Calculated properties

* V_O with added N near the a-HfO2/a-SiO2 interface, d_int = 0.8 Å (in a-SiO2, from interface #1): r2SCAN (remark: one site in one model; a nearby site is lower; a lower state of another sort isn't counted; not checked against measurements) detachment energy of nitrogen as a free atom when the Fermi level lies at the valence band edge of amorphous HfO2 2.86 eV